First-principles data

At the r²SCAN level, rhombohedral Pb4S3Se (space group R-3m) shows a calculated band gap of 0.54 eV.
At the GGA-PBE level, SrZrO3 (space group Cmcm) shows a density of 5.318 g/cm³, a mean distance to the nearest neighbour of 2.207 Å, a lattice constant a of 8.227 Å, a lattice constant b of 8.310 Å, a lattice constant c of 8.289 Å and a mean distance from the Zr site to its 6 nearest neighbours of 2.109 Å. Experiment gives SrZrO3 (Pnma) a density of 5.48 g/cm³.